Computed values

We ran ωB97M-V//ωB97X-D3(BJ) on gaseous WSF2⁻ (anion of: difluorosulfidotungsten) and found that its ground-state multiplicity is 2.